| crystal | symmetry | case | method | remark | density of electronic states g(E) within roughly 0.4 eV on either side of the Fermi level [states/eV per atom] |
|---|---|---|---|---|---|
| cubic La6In2C | Fm-3m, #225 | substitutional Cd impurity at the In site, 1 out of 8 | DFT-HSE06 | doubtful: the cells may differ in a second way, such as a distortion that only some of them made, so their differences needn't come from the stated change | 0.765 |
| trigonal Ti2CuAl | P3m1, #156 | - | BEEF-vdW | - | 0.949 |
| Zr10Si7 | P-31m | Sn substituting for Si (6-fold site), 1 in 21 | BEEF-vdW | - | 0.635 |
| orthorhombic Au13Cu3 | Amm2, #38 | neutral Au-site vacancy (site 2 of 7), 32-site supercell | r2SCAN+SOC | - | 0.273 |
| trigonal Mg3Au | P31m, #157 | substitutional Ag impurity at the Au site, 1 out of 18 | DFT-PBEsol | - | 0.292 |
| tetragonal MgTaIr2 | P4/mmm, #123 | neutral Mg on the Ir site, 32-site supercell | DFT-r2SCAN | - | 0.534 |
| tetragonal RhPdIn2 | P4/mmm, #123 | substitutional Cd impurity at the In site, 1 out of 16 | rMS-RPBEl | - | 0.406 |
| Sc3O | P63/mcm | - | DFT (LDA) | - | 1.129 |